Computed values

GaAl2N3 (C2/m), neutral Ga antisite on the Al site (Ga(Al)) (site 2 of 2), pure-element reservoirs, 48-atom supercell
functional: HSE
formation enthalpy: 2.61 eV

CdZn5S3Se3 (Cm), neutral Se vacancy (site 2 of 3), 36-atom cell, from the pure elements
functional: SCAN+rVV10
remark: doubtful: it includes the strain energy of another functional's geometry
formation enthalpy: 4.27 eV

K2SnTeO6 (R3), neutral interstitial K (K(i)), pure-element reservoirs, 40-atom supercell
functional: GGA-PBEsol
formation enthalpy: -0.27 eV

YFe6Ga6 (Immm), neutral vacancy on the Ga sublattice (V(Ga)) (site 3 of 3), pure-element reservoirs, 26-atom supercell
functional: GGA-PBEsol
formation enthalpy: 2.87 eV

HInO2 (P213), neutral vacancy on the In sublattice (V(In)), pure-element reservoirs, 64-atom supercell
functional: LDA
remark: doubtful: it includes the strain energy of another functional's geometry
formation enthalpy: 9.48 eV

Cu6TaVTe8 (P-4m2), neutral Cu vacancy (site 1 of 3), 32-atom cell, from the pure elements
functional: GGA-PBEsol
formation enthalpy: 0.93 eV

PdAuIn4 (P4/mmm), neutral B interstitial defect (B(i)), pure-element reservoirs, 24-atom supercell
functional: HSE
remark: doubtful: it includes the strain energy of another functional's geometry
formation enthalpy: 2.96 eV

Pt2CuZn (I4/mmm), neutral vacancy on the Pt sublattice (V(Pt)), pure-element reservoirs, 32-atom supercell
functional: GGA-PBEsol
formation enthalpy: 1.61 eV

Ti3Nb2Al2 (R-3m), neutral vacancy on the Nb sublattice (V(Nb)), pure-element reservoirs, 28-atom supercell
functional: OFR2
remark: doubtful: it includes the strain energy of another functional's geometry
formation enthalpy: 2.30 eV

Ta2VC2Si (I4mm), neutral Si antisite on the Ta site (Si(Ta)) (5-fold site), pure-element reservoirs, 30-atom supercell
functional: GGA-PBEsol
formation enthalpy: 3.26 eV

Ti2TaRu6Al3 (P-3m1), neutral vacancy on the Ti sublattice (V(Ti)), pure-element reservoirs, 36-atom supercell
functional: HSE
remark: doubtful: it includes the strain energy of another functional's geometry
formation enthalpy: 6.06 eV

Ga7P4As2Sb (Cm), neutral vacancy on the Ga sublattice (V(Ga)) (site 7 of 7), pure-element reservoirs, 42-atom supercell
functional: vdW-DF2
remark: doubtful: it includes the strain energy of another functional's geometry
formation enthalpy: 3.07 eV